Calculated properties

compound & case & functional & remark & QTAIM charge of a single Zr atom 2.7 Å away from the defect centre [e] & QTAIM charge of a single O atom 2.8 Å away from the defect centre [e] & QTAIM charge of a single O atom 3.1 Å away from the defect centre [e] & mean net Bader charge of 2 oxygen atoms located 3.2 Å from the center of the defect (algebraically lower of 2 site types there) [e] & partial charge q from Bader analysis of one O atom 3.2 Å away from the defect center, the higher in signed value of 2 types there [e] & QTAIM charge of a single O atom 3.4 Å away from the defect centre [e] \\
\hline
monoclinic ZrO2 & complex of a Ta atom occupying a Zr lattice site and the O vacancy, net charge -1, at the O lattice position having 4 Zr atoms 2.15 to 2.27 Å away & DFT (r2SCAN) & the vacancy's electrons may be shared out unevenly & 2.42 & -1.34 & -1.28 & -1.38 & -1.31 & -1.31 \\